Pb3S2Se (C2/c)
functional: LDA (VWN)
remark: doubtful: the gap is so narrow that the bands may be inverted
average electron effective mass: 0.12 m₀